DFT results

crystal & space group & method & result \\
\hline
Nb4CN3 & R-3m & r2SCAN & net spin moment 0.0 μB/atom \\
Li2Cd2O3 & C2/m & r2SCAN & lattice contribution to the thermal conductivity at room temperature, maximized over direction (Boltzmann equation, r2SCAN functional) 6.67 W m⁻¹ K⁻¹ \\